First-principles data

compound & system & functional & remark & log₁₀ of the uptake-rate ratio of TiN(100) to SiO$_{2}$ at 250 °C \\
\hline
bare TiN(100) versus amorphous SiO$_{2}$ with 4.1 OH per nm² & initial uptake of MoCl5 after the inhibitor (tert-butyl)(dimethylamino)dimethylsilane (100 Pa; a layer with a one-molecule gap in each cell wherever it stays), under 10 Pa of precursor & transition-state theory on optB88-vdW//r2SCAN+rVV10 (no better than guessing on published processes) & r2SCAN+rVV10 missed its lab check on sticking probabilities; first steps on ideal surfaces, not a film's selectivity; one patch of a glass that a learned potential made; the slab has a lower form; this approach missed its lab check on selectivity & 4.1 \\